Y6P3Te2S in C2/m
functional: PET-OMAD-S (machine-learned potential)
transverse speed of sound in a polycrystal: 3.051 km/s
elastic Debye temperature: 350.8 K

Ba3SrTaNbO9 in P3m1
functional: N12
mean electronic relative permittivity: 4.357
long-wavelength refractive index (mean over directions): 2.087
birefringence (extraordinary less ordinary index): -0.076

GaIn2Y2N5 in R-3m, (10-10) plane strained biaxially by -2.25%
functional: CHGNet 0.3.0 (machine-learned potential)
remark: without LO-TO splitting
highest zone-center phonon: 523 cm-1

TaV3Ge2C2 in P3m1
functional: r2SCAN meta-GGA
calculated band gap: 0.00 eV